Calculated properties

Within PET-OMat-S (machine-learned potential), a neutral lithium interstitial in α-lead monoxide (in the lead-rich limit, using a cell of 32 atoms) (remark: doubtful: it includes the strain energy of another functional's geometry) is found to have a ΔE$_f$ of -0.25 eV.